GGA-PBEsol gives GaBPSb (space group P3m1, trigonal) (biaxially strained by +4.5% in the (0001) plane) a shear modulus (Hill average) of 57.68 GPa, a Young's modulus (Hill average) of 132.7 GPa, an elastic constant C11 of 140.2 GPa, an elastic constant C12 of 19.30 GPa and an elastic constant C13 of 13.03 GPa.

PET-OMAD-S (machine-learned potential) gives rock-salt SrTe (space group Fm-3m) a shear modulus (Hill average) of 20.37 GPa, a Young's modulus (Hill average) of 50.55 GPa, an elastic constant C11 of 80.71 GPa, an elastic constant C12 of 8.36 GPa, an elastic constant C44 of 13.60 GPa and a highest zone-centre vibration of the computed cell of 126.3 cm⁻¹.

SevenNet-0 (machine-learned potential) gives B2NP (space group I-42d, tetragonal) a shear modulus (Hill average) of 81.75 GPa, a Young's modulus (Hill average) of 211.3 GPa, an elastic constant C11 of 263.1 GPa, an elastic constant C12 of 147.5 GPa, an elastic constant C13 of 118.2 GPa and an elastic constant C33 of 239.3 GPa.

GGA-PBEsol gives CuAu-ordered Ga2PAs (biaxially strained by +0.75% in the (001) plane) a shear modulus (Hill average) of 47.45 GPa, a Young's modulus (Hill average) of 117.4 GPa, an elastic constant C11 of 145.2 GPa, an elastic constant C12 of 25.91 GPa and an elastic constant C13 of 53.27 GPa.

GGA-PBEsol gives zinc-blende AlAs (under uniaxial strain of +2.25% in the [111] direction) a shear modulus (Hill average) of 39.38 GPa, a Young's modulus (Hill average) of 99.05 GPa, an energy relative to the unstrained cell of 4.419 meV/atom, a uniaxial stress, positive in tension of 2.774 GPa and a Poisson's ratio (Hill average) of 0.258. As measured, unstrained AlAs (F-43m) has a shear modulus of 44 GPa, a Young's modulus of 116 GPa and a Poisson's ratio of 0.27.

GGA-PBEsol predicts that α-CsCl (space group Pm-3m, cubic) has a shear modulus (Hill average) of 10.94 GPa, a Young's modulus (Hill average) of 27.45 GPa, an elastic constant C11 of 37.66 GPa, an elastic constant C12 of 9.16 GPa and an elastic constant C44 of 9.16 GPa. Experimentally, it has a shear modulus of 10.1 GPa, a Young's modulus of 25 GPa (cubic, polycrystal, 293 K), a C11 of 36.4 GPa (cubic, 298 K), a C12 of 8.82 GPa (CsCl type, single crystal, 298 K, adiabatic) and a C44 of 8.04 GPa (CsCl type, single crystal, 298 K, adiabatic).

PET-OMAD-S (machine-learned potential) gives Au (space group Fm-3m, cubic) (at 3 GPa) a shear modulus (Hill average) of 21.14 GPa, a Young's modulus (Hill average) of 60.98 GPa, an elastic constant C11 of 194.4 GPa, an elastic constant C12 of 167.7 GPa, an elastic constant C44 of 28.77 GPa and a Poisson's ratio (Hill average) of 0.443. In experiments on Au (Fm-3m) at ambient pressure, the shear modulus is 29 GPa, the C11 is 192.44 GPa (single crystal, 296.5 K) and the Poisson's ratio is 0.425 (300 K). In experiments on Au (fcc, Fm-3m) at ambient pressure, the Young's modulus is 78 GPa, the C12 is 159 GPa and the C44 is 41.95 GPa (single crystal, 300 K).

MACE-MPA-0 (machine-learned potential) predicts that NiCu2Al (space group F-43m, cubic) has a shear modulus (Hill average) of 36.17 GPa, a Young's modulus (Hill average) of 100.1 GPa, an elastic constant C11 of 146.5 GPa, an elastic constant C12 of 142.4 GPa, an elastic constant C44 of 110.8 GPa and a Poisson's ratio (Hill average) of 0.384.

Stillinger-Weber (force field) predicts that CdZn2S2Te (space group P3m1, trigonal) has a shear modulus (Hill average) of 37.96 GPa, a Young's modulus (Hill average) of 98.82 GPa, an elastic constant C11 of 153.0 GPa, an elastic constant C12 of 65.47 GPa, an elastic constant C13 of 48.36 GPa and an elastic constant C33 of 124.1 GPa.

PET-OMAD-S (machine-learned potential) predicts that cubic perovskite NaZnF3 has a shear modulus (Hill average) of 31.25 GPa, a Young's modulus (Hill average) of 83.14 GPa, an elastic constant C11 of 145.7 GPa, an elastic constant C12 of 49.55 GPa, an elastic constant C44 of 23.27 GPa and a Poisson's ratio (Hill average) of 0.330.

GGA-PBEsol gives B1 AgBr a shear modulus (Hill average) of 10.56 GPa, a Young's modulus (Hill average) of 29.71 GPa, an elastic constant C11 of 78.26 GPa, an elastic constant C12 of 39.82 GPa, an elastic constant C44 of 6.91 GPa and a Poisson's ratio (Hill average) of 0.406. Measurements on it find a shear modulus of 8.89 GPa (rock salt, 298 K, Hill average of single-crystal constants, ultrasonic pulse), a Young's modulus of 24.7 GPa, a C11 of 56.3 GPa (bromyrite, single crystal, 299 K), a C12 of 32.7 GPa (NaCl type, single crystal, 300 K), a C44 of 7.2 GPa (single crystal, 293 K, ultrasonic) and a Poisson's ratio of 0.398 (rock salt, 298 K, Hill average of single-crystal constants, ultrasonic pulse).

GGA-PBEsol gives rock-salt BaSe a shear modulus (Hill average) of 23.16 GPa, a Young's modulus (Hill average) of 58.30 GPa, an elastic constant C11 of 94.57 GPa, an elastic constant C12 of 13.16 GPa and an elastic constant C44 of 15.58 GPa.